First-principles data

When B2 W0.5Mo0.5 (space group Pm-3m, #221) (-1.5% uniaxial deformation along [111]) is calculated with DFT-PBEsol (remark: without LO-TO splitting), the maximum zone-center phonon frequency (no LO-TO splitting) is 198 cm⁻¹.